Formula; Space group; Case; Functional; Remark; ε(+1/0) − E_VBM at ΔV/V = +1.5% (hydrostatic) [eV]; Fermi level above EV at which the stable charge state changes between +1 and 0, with +2% biaxial strain in the (001) plane [eV]
ZnGaInO4; P2/m, #10; W_In–Zn_Ga complex, ordered-cation model, ground-state structure for each q; HSE; "the supercell may bias an open shell's anisotropy; its two charges lie on unlike sites or axes; a charge isn't stable at this strain; not checked against measurements"; 3.007; 2.814